Computed values

At the PET-MAD-S 1.6 (machine-learned potential) level, In5P3As2 in R3m shows an average volume per atom of 26.8 Å3/atom. According to PET-OMat-S (machine-learned potential), Cr2CuScS4 in P4/mmm has an average volume per atom of 16.4 Å3/atom.